Computed values

Within DFT-LDA, F_{S} (3-fold site) in a sheet of Sc₂S₃ (site fraction 1/21) (remark: doubtful: it includes the strain energy of another functional's geometry) is found to have a ΔE_sub of -2.43 eV.
Within EAM (force field), Pt₄NiCu₄ (I4/mmm, tetragonal) (remark: without LO-TO splitting) is found to have a top zone-centre optical mode of 238 cm-1.
Ga substituting for In in CuInSn2 (P4/mmm) (25% Ga) was studied in HSE06 hybrid DFT (remark: doubtful: the k-mesh, or the interpolation on it, may be too coarse), where its DOS near E_F (about ±0.4 eV) equals 0.353 states/eV per atom.
Neutral Hfᵢ in MgHfPt₂Bi₂ (Fdd2, orthorhombic) (24-atom cell, μ_i = μ_i(pure element)) was studied in HSE06 hybrid DFT (remark: doubtful: it includes the strain energy of another functional's geometry), where its defect formation enthalpy ΔH_f equals 2.79 eV.
Within r2SCAN meta-GGA, PtBiSe (P213) is found to have a heat of formation of -0.39 eV atom⁻¹.
TaV₃Ga₂C₂(112̄0) (P3m1, trigonal) (d_slab = 7.4 Å) was studied in HSE06 hybrid DFT, where its DOS near E_F (about ±0.2 eV) equals 0.437 states/eV per atom.
Within PBEsol+D3, Cd₂SnPbP₄ (I4̄, tetragonal) is found to have a formation energy referenced to the I4̄2d phases of CdSnP₂ and CdPbP₂ of 0.493 meV/atom.
SrCuGaN (P4/nmm, tetragonal) was studied in PET-OMat-S (machine-learned potential), where its volume equals 17.7 A^3/atom.
Within DFT (PBEsol), MgAlGaSnAs₄ (I4̄, tetragonal) is found to have a heat of formation of -0.31 eV atom⁻¹.
CsK₂ScP₂O₈ (P3̄m1, trigonal) was studied in HSE06 hybrid DFT, where its calculated maximum gap around the Fermi energy equals 6.101 eV and its calculated occupied-unoccupied gap equals 6.101 eV.
Ti₂O₃ (Pbcn, orthorhombic) was studied in r2SCAN meta-GGA, where its calculated band gap equals 0.00 eV. When Ti2O3 (corundum, R-3c) is measured, the band gap is 0.2 eV (298 K).
Cu substituting for Zn (6-fold site) in Zn2VO4 (Imma) (1 in 8) was studied in HSE06 hybrid DFT (remark: doubtful), where its calculated maximum gap around the Fermi energy equals 2.505 eV, its calculated occupied-unoccupied gap equals 2.505 eV, its M_tot per cell equals 3 Bohr magnetons and its largest local magnetic moment (spin contribution) equals 0.993 Bohr magnetons.